{"compound": "Y2Ga6As7N", "space_group": "Amm2", "method": "PET-MAD-S 1.6 (machine-learned potential)", "remark": "doubtful: the cell and its end members may not have kept one structure", "mixing enthalpy with respect to Pmm2 YGa3N4 and Pmm2 YGa3As4 [meV per atom]": 101.7}
{"compound": "Ga6Y2As3N5", "space_group": "Amm2", "method": "DFT (PBEsol)", "remark": "doubtful: the cell and its end members may not have kept one structure", "mixing enthalpy with respect to Pmm2 YGa3N4 and Pmm2 YGa3As4 [meV per atom]": 89.51}